Mo₂ZnO₄ in Imma, No. 74 by r2SCAN+U → lowest zone-center optical mode frequency found in either magnetic configuration 102 cm-1, Γ-point spin-phonon shift 71 cm-1